According to r²SCAN+rVV10, MoO₂Cl₂ on the hydroxylated MgO(111) surface (bridging OH, 13.1 per nm²) (undissociated, 1.09 molecules/nm²) (remark: a bond of the surface opens) has a shortest Mo-O bond length between adsorbate and surface of 2.09 Å, a minimum H-bond length, surface O-H···O (H···acceptor distance) of 1.91 Å, a largest change in d(Mo–Cl) from the free to the adsorbed molecule of 0.168 Å and a largest change in d(Mo–O) from the free to the adsorbed molecule of 0.022 Å.